{"formula": "HfIr2", "sg": "I41/amd", "xc": "r2SCAN meta-GGA", "mass per unit volume [g/cm3]": 19.52, "ΔE vs. competing phases [meV per atom]": -7, "cohesive energy E_c [eV per atom]": 7.79, "DOS at E_F [per eV per atom]": 0.54}
{"formula": "tetragonal CdBaAsF", "sg": "P4/nmm, no. 129", "xc": "r2SCAN meta-GGA", "mass per unit volume [g/cm3]": 6.08, "ΔE vs. competing phases [meV per atom]": -21, "cohesive energy E_c [eV per atom]": 3.80}
{"formula": "cubic AlNi27Si26", "sg": "Pm-3m, no. 221", "xc": "r2SCAN meta-GGA", "mass per unit volume [g/cm3]": 6.57, "cohesive energy E_c [eV per atom]": 4.90, "DOS at E_F [per eV per atom]": 0.223}
{"formula": "monoclinic BiPb2AsTe2", "sg": "C2/c, no. 15", "xc": "r2SCAN+rVV10", "mass per unit volume [g/cm3]": 8.43, "ΔE vs. competing phases [meV per atom]": 77, "cohesive energy E_c [eV per atom]": 3.07, "DOS at E_F [per eV per atom]": 0.02}